crystal; symmetry; functional; remark; mixing energy relative to Cu3PdN and Fe3PdN in the Pm-3m structure [meV/atom]
PdCuFe2N; P4/mmm, #123; PBE; doubtful: the cell and its end members may not have kept one structure; 24.27